Simulation summary

* α-cristobalite SiO2(101) with 4.9 single silanols per nm², band of the O-H stretch of weakly hydrogen-bonded OH bonded to In and Si (one mode per cell) at the reacting site after the step O-SiMe3* + InMe3 → O-InMe2* + SiMe4 (earlier: SiMe3(NMe2) binds at O-H and loses NMe2 as HNMe2), 1.6 nm² cell: DFT (PBEsol) (remark: not checked against measurements; another conformer than in r2SCAN+rVV10; the product may have lower forms; rough, from few k-points) in-plane infrared intensity Ix + Iy per cell 760 km/mol